Simulation summary

crystal & symmetry & system & method & remark & E$_{surf}$ [J m-2] \\
\hline
BaCa2P2 & P-3m1 & (10-11) surface, 10.8 Å film & vdW-DF2 & doubtful: it includes the strain energy of another functional's geometry & 0.50 \\
NbRhAs$_2$ (niobium rhodium arsenide) & Pnma, orthorhombic & (100)-oriented surface, 8.5 Å film & GGA-PBEsol & - & 1.84 \\